Simulation summary

[DFT-r2SCAN] CaMg3 (Fm-3m): density = 1.812 g/cc, avg. NN distance rNN = 3.228 Å, unit-cell parameter a = 7.454 Å, ⟨dNN⟩ (Mg site, 12-fold coordination) = 3.394 Å
[HSE03] YAl2N3 (P-3m1, No. 164): computed energy band gap = 1.45 eV
[MACE-MPA-0+D3(BJ) (machine-learned potential)] ordered SnS0.5Se1.5 (P-3m1, No. 164), +1% uniaxial deformation along [1-100]: volume = 25.0 Å^3/atom
[HSE06@PBE] Cd3ZnS4 (P-43m), +3% shear strain between [001] and [110]: computed energy band gap = 2.25 eV